DFT results

When thermal ALD of PtSi on Si-terminated PtSi(011) (axes b < a < c) from Pt(CH3)3Cp, then SiH3N(CH3)2 (doses: 10 Pa for 2 s then 100 Pa for 10 s, with 5 s purges) is calculated with a mean-field microkinetic model on rev-vdW-DF2 (worse than guessing on published processes) (remark: this model missed its lab check; the model has no sink for the precursor's carbon, so any that stays limits growth; saturation is unsure, as dense layers rebuild the surface; no growth of PtSi, with solid SiC favoured; that may be false, as this functional puts deposition too far uphill), the net Pt growth per cycle (200 °C) is 0.00 atoms/nm² and the net Si growth per cycle (200 °C) is 0.00 atoms/nm².